DFT results

Calculations on SnMgC2N4 [R-3m, No. 166] with WC (remark: doubtful) yield a harmonic mean of the directional hole effective masses of 3.500 mₑ.
With r2SCAN, we obtain for beta-V2Mg2O7 (-1.5% biaxial strain parallel to (001)) (remark: doubtful) a harmonic mean of the directional hole effective masses of 2.567 mₑ.
Calculations on Al2TeO6 [P-31m, No. 162] with r2SCAN yield a harmonic mean of the directional hole effective masses of 0.978 mₑ.
With PBEsol, we obtain for La4PtO8 [Cmmm] (at 1.5 GPa) (remark: doubtful) a harmonic mean of the directional hole effective masses of 6.633 mₑ.
Calculations on CsPb2F5 [I4/mmm] with LDA yield a harmonic mean of the directional hole effective masses of 0.834 mₑ, a C11 of 107.9 GPa, a C12 of 61.44 GPa, a C13 of 12.18 GPa and a C33 of 52.51 GPa.
With PBEsol, we obtain for Ag2BaSiO3Se [Cmm2, No. 35] (-2% biaxial strain parallel to (100)) (remark: doubtful) a harmonic mean of the directional hole effective masses of 1.188 mₑ.
With r2SCAN, we obtain for SnLi10P2S12 [P4_2mc, No. 105] a harmonic mean of the directional hole effective masses of 2.828 mₑ.
Calculations on TiZrAl4O10 [Amm2, No. 38] with PBEsol yield a harmonic mean of the directional hole effective masses of 1.078 mₑ.